Computed values

crystal & case & theory & remark & result \\
\hline
Al diffusion along the (20-21)[1-210] symmetric tilt grain boundary in hcp Ru & - & RPBE & the same calculation in r2SCAN missed its lab check & substitutional Al energy relative to the most stable Al site there 0.00 eV; relative energy of the substitutional Al–vacancy pair on Ru sites, referenced to the most stable Al state there 1.71 eV \\
aluminum diffusion along the Σ=5 (001) twist boundary of face-centred cubic Cu & - & RPBE & the same calculation in r2SCAN missed its lab check & substitutional Al energy relative to the most stable Al site there 0.00 eV; relative energy of the substitutional Al–vacancy pair on Cu sites, referenced to the most stable Al state there 0.46 eV \\
Al diffusion along the coincidence interface of Cu(111) with N-terminated wurtzite AlN(000-1) & 13:9 surface unit cells, twist angle 13.9°, in-plane strain in AlN of -2.2% and -2.2% & DFT (PBEsol) & the same calculation in r2SCAN missed its lab check; an idealized interface; the cell's two interfaces act on each other across the thin layer & substitutional Al energy relative to the most stable Al site there 0.00 eV; relative energy of the substitutional Al–vacancy pair on Cu sites, referenced to the most stable Al state there 0.34 eV; energy difference between the Al interstitial or interstitialcy and the most stable state of Al there 0.18 eV \\